NiZnInP in P3m1 was studied in DFT (LDA) (remark: doubtful: it includes the strain energy of another functional's geometry), where its energy of formation equals -0.1 eV/atom.
siderite (FeCO3) in R-3c (no spin) was studied in DFT-PBEsol, where its calculated band gap equals 0.7 eV.
AlN in F$\bar{4}$3m was studied in DFT-PBE, where its mean electronic relative permittivity equals 4.596. Experiment gives AlN (F-43m) an electronic permittivity of 4.2 (zinc blende).
Within DFT-HSE06, a sheet of PtSe2 (+1.2% biaxial strain in its plane) (remark: doubtful: the k-points may have missed a band edge, or a crossing of bands) is found to have an ionization energy of 6.3 eV.
Within PET-OMAD-S (machine-learned potential), CdSiN$_2$ in P3m1 (constrained to the ZnSiN$_2$ lattice) (remark: without LO-TO splitting) is found to have a top optical phonon of 1257 cm-1.
Within rev-vdW-DF2, NbCr$_3$C$_4$ in C2/m (ferromagnetic (010) planes stacked antiferromagnetically) is found to have a net moment of 0.0 μB/atom.
Mg$_5$Co$_9$P$_7$ in P$\bar{6}$ was studied in PET-OMat-S (machine-learned potential), where its shear modulus (Hill average) equals 64.88 GPa, its Young's modulus (Hill average) equals 170.1 GPa, its elastic constant C11 equals 239.4 GPa, its elastic constant C12 equals 108.4 GPa, its elastic constant C13 equals 113.0 GPa and its elastic constant C33 equals 206.5 GPa.
Within DFT-PBEsol, Sn$_2$Pb$_3$Si$_3$ in R3m (-2% biaxial strain parallel to (0001)) is found to have an energy relative to the unstrained cell of 7.408 meV/atom and a mean in-plane stress, positive in tension of -1.888 GPa.
AgPd2Sb in R-3m (at 4.5 GPa) was studied in DFT-r2SCAN, where its density of states within about 0.2 eV of the Fermi level equals 0.381 states/eV per atom.
Zr$_3$Mo$_2$N$_5$ in R$\bar{3}$m (pressurized to 6 GPa) was studied in DFT-PBEsol, where its density of states within about 0.2 eV of the Fermi level equals 0.477 states/eV per atom.
TaNbS$_5$ in Cm was studied in DFT (LDA), where its mean electron mass equals 0.58 m_e.
Within WC, NbP in Fm-3m (remark: doubtful) is found to have a density of states within about 0.2 eV of the Fermi level of 0.726 states/eV per atom and a mean Fermi velocity of 6.767 10⁵ m/s.
Within rigid-ion Morse (force field), MgCo$_4$O$_5$ in I$\bar{4}$m2 (remark: without LO-TO splitting) is found to have a top optical phonon of 654 cm-1.
Within DFT-PBEsol, GaAlNP in P3m1 is found to have an elastic constant C44 of 48.25 GPa, a Poisson's ratio (Hill average) of 0.305, a Vickers hardness (empirical estimate) of 7.428 GPa, a longitudinal speed of sound in a polycrystal of 6.781 km/s, a transverse speed of sound in a polycrystal of 3.593 km/s and an elastic Debye temperature of 480.1 K.
Within DFT-HSE06, ordered Sc$_{0.25}$In$_{0.75}$N in Pm is found to have a calculated smallest direct gap of 1.689 eV.
Within DFT-PBEsol, Cs$_2$TlMnH$_6$ in Fm$\bar{3}$m is found to have a density of 5.379 g/cm³, a mean distance to the nearest neighbour of 2.092 Å, a lattice constant a of 8.688 Å and a mean distance from the H site to its first shell of neighbours of 1.728 Å.
Hf$_2$Zr$_3$Ti$_3$Si$_8$ in Pmm2 (pressurized to 12 GPa) was studied in DFT-r2SCAN, where its volume equals 15 Å³/atom.
Within PET-MAD-S 1.6 (machine-learned potential), ordered W$_{0.75}$Mo$_{0.25}$O$_3$ in Pmm2 (+2.25% biaxial strain parallel to (001)) is found to have an energy relative to the unstrained cell of 16.47 meV/atom and a mean in-plane stress, positive in tension of 8.417 GPa.
C15 ZrMo$_2$ in Fd$\bar{3}$m was studied in DFT-PBEsol, where its lowest optical phonon at the zone centre (negative if imaginary) equals 170.8 cm⁻¹.
Within DFT (LDA), Ga$_4$PAsSb$_2$ in I$\bar{4}$ (constrained to the In$_4$PAsSb$_2$ lattice) is found to have a lowest optical phonon at the zone centre (negative if imaginary) of 73.38 cm⁻¹.
Within PBEsol+D3(BJ), AsI$_3$ in R$\bar{3}$ (remark: doubtful) is found to have a hole mass (harmonic mean over directions) of 1.164 m_e.
SrLaFeTiO$_6$ in F$\bar{4}$3m was studied in MACE-MPA-0 (machine-learned potential), where its volume equals 12 Å³/atom.
Within DFT-PBEsol, Li2InAl in Fm-3m (on the lattice of Li2AgAl) is found to have a lowest optical phonon at the zone centre (negative if imaginary) of 182.1 cm⁻¹.
Al2GaP2As in P3m1 was studied in DFT-PBE, where its calculated smallest direct gap equals 1.533 eV.